monoclinic CuHgF5 (C2/m) | r2SCAN | shear modulus G: 21 GPa | Young's modulus of elasticity: 53 GPa
In4PbBi3 (I4/mcm) | r²SCAN+rVV10 | shear modulus G: 12 GPa | Young's modulus of elasticity: 32 GPa
orthorhombic HoNi5Zn7 (Imm2) | r2SCAN | shear modulus G: 56 GPa | Young's modulus of elasticity: 147 GPa
rhombohedral Zr2B (R-3m) | r2SCAN | shear modulus G: 65 GPa | Young's modulus of elasticity: 165 GPa
orthorhombic K2Cu2Te5 (Cmcm) | r2SCAN | shear modulus G: 15 GPa | Young's modulus of elasticity: 38 GPa
Zr3N2 (R-3c) | r2SCAN | shear modulus G: 122 GPa | Young's modulus of elasticity: 306 GPa
Fe2Co2Al (I4/mmm) | r2SCAN | shear modulus G: 115 GPa | Young's modulus of elasticity: 287 GPa
LuTi7V16O32 (I-42m) | r²SCAN+U | shear modulus G: 61 GPa | Young's modulus of elasticity: 165 GPa
PbIn2S4 (Pnma) | r²SCAN+rVV10 | shear modulus G: 29 GPa | Young's modulus of elasticity: 77 GPa
La5Ir19P12 (P-62m) | PBEsol | shear modulus G: 86 GPa | Young's modulus of elasticity: 230 GPa
hexagonal Nb3Te4 (P6_3/m) | PBEsol | shear modulus G: 43 GPa | Young's modulus of elasticity: 107 GPa
tetragonal La2Rh2In (P4/mbm) | r2SCAN | shear modulus G: 26 GPa | Young's modulus of elasticity: 70 GPa
orthorhombic ZnSnSbP (I2_12_12_1) | r²SCAN+rVV10 | shear modulus G: 33 GPa | Young's modulus of elasticity: 83 GPa
tetragonal Zr2TaOs5B2 (P4/mbm) | r2SCAN | shear modulus G: 162 GPa | Young's modulus of elasticity: 411 GPa
orthorhombic HfNb2C2 (Immm) | r²SCAN+rVV10 | shear modulus G: 140 GPa | Young's modulus of elasticity: 346 GPa
ScIrO4 (P21/c) | r2SCAN | shear modulus G: 74 GPa | Young's modulus of elasticity: 196 GPa
tetragonal MgAg3Al (P4/mmm) | r2SCAN | shear modulus G: 30 GPa | Young's modulus of elasticity: 81 GPa
HfTiRe (Imma) | r2SCAN | shear modulus G: 58 GPa | Young's modulus of elasticity: 156 GPa
orthorhombic Eu2Ni2Hg (Cmmm) | r2SCAN | shear modulus G: 24 GPa | Young's modulus of elasticity: 64 GPa
GeIr2O6 (C2/m) | r²SCAN+rVV10 | shear modulus G: 147 GPa | Young's modulus of elasticity: 373 GPa
orthorhombic NaMnAsO4 (Pnma) | r²SCAN+rVV10 | shear modulus G: 39 GPa | Young's modulus of elasticity: 103 GPa
cubic Zr3Cd3O (Fd-3m) | r²SCAN+rVV10 | shear modulus G: 63 GPa | Young's modulus of elasticity: 161 GPa
monoclinic Ni2Bi3 (C2/m) | r2SCAN | shear modulus G: 20 GPa | Young's modulus of elasticity: 55 GPa
orthorhombic LuPdGa2 (Cmcm) | PBEsol | shear modulus G: 56 GPa | Young's modulus of elasticity: 146 GPa
hexagonal Ta2Ni3Ru3 (P-6m2) | r2SCAN | shear modulus G: 102 GPa | Young's modulus of elasticity: 270 GPa
cubic BaNi4Sn12 (Im-3) | r2SCAN | shear modulus G: 26 GPa | Young's modulus of elasticity: 69 GPa
hexagonal Mg14AlSb (P-6m2) | r2SCAN | shear modulus G: 20 GPa | Young's modulus of elasticity: 52 GPa
hexagonal Ti2GaN (P6_3/mmc) | PBEsol | shear modulus G: 119 GPa | Young's modulus of elasticity: 289 GPa
rhombohedral TiSnS2 (R-3m) | r2SCAN | shear modulus G: 26 GPa | Young's modulus of elasticity: 68 GPa
LaPtIn (P-62m) | r2SCAN | shear modulus G: 32 GPa | Young's modulus of elasticity: 85 GPa
orthorhombic Nd3Cu4Sn4 (Immm) | r2SCAN | shear modulus G: 54 GPa | Young's modulus of elasticity: 133 GPa
Sc2SiO5 (C2/c) | r2SCAN | shear modulus G: 77 GPa | Young's modulus of elasticity: 200 GPa